{"compound": "HfZrO4", "space_group": "Pc", "system": "vacancy of O next to interstitial H, polar orthorhombic phase, Hf and Zr in alternate (001) planes, charge -2, spin 1/2, on the O site with 1 Hf and 2 Zr at a mean 2.11 Å, about C1 symmetry, nucleus: Zr with 1 H at 1.99 Å and 6 O at 2.12 to 2.48 Å, with the most spin", "method": "r2SCAN on HSE06 geometries", "remark": "not checked against measurements", "quadrupole coupling eQVzz/h of ⁹¹Zr [MHz]": 21.8}
{"compound": "monoclinic ZrO2", "system": "carbon-for-oxygen substitution, charge +1, spin 1/2, on the O site with 3 Zr at a mean 2.09 Å, about C1 symmetry, nucleus: Zr with 7 O at 2.04 to 2.31 Å, 3.22 Å from the atom with the most spin", "method": "DD-PBE0 on HSE06 geometries", "remark": "this charge is never the stable one", "quadrupole coupling eQVzz/h of ⁹¹Zr [MHz]": -40.0, "net spin on the atom (in its Voronoi cell) [electrons]": 0.011}